At the PBEsol level, MnNi4 (R-3m) shows a formation energy per atom of 0.02 eV atom⁻¹.

According to rSCAN, CuAsS2 (P-4m2) (lattice fixed to that of CuAsSe2) has a mean density of states in a window of roughly ±0.2 eV centred on EF of 0.388 states/eV per atom and an average vF of 3.393 10⁵ m/s.

According to PBE, NbAl (P-6m2) (remark: without LO-TO splitting) has a maximum zone-center phonon frequency (no LO-TO splitting) of 332 cm^-1.

At the r2SCAN level, TiNbSi4 (Pmma) (-4.5% equibiaxial strain in (001)) shows a mean density of states in a window of roughly ±0.4 eV centred on EF of 0.333 states/eV per atom, an E_strain of 78.97 meV per atom and an average in-plane stress (σxx + σyy)/2 (tensile > 0) of -19.87 GPa.

According to PET-MAD-S 1.6 (machine-learned potential), Os2AgZn4Ga (R-3m) has a formation energy per atom of 0.28 eV atom⁻¹.

According to HSE03, ScAlO3 (R32) (R3 order with 29% unlike pairs) has a computed band gap of 5.84 eV.

At the MACE-MPA-0 (machine-learned potential) level, Ni6BC2 (P-62m) (remark: without LO-TO splitting) shows a maximum zone-center phonon frequency (no LO-TO splitting) of 458 cm^-1.

According to PET-OMAD-S (machine-learned potential), Al2Ga3N3As2 (R3m) (remark: doubtful: it includes the strain energy of another functional's geometry) has a formation energy per atom of -0.19 eV atom⁻¹.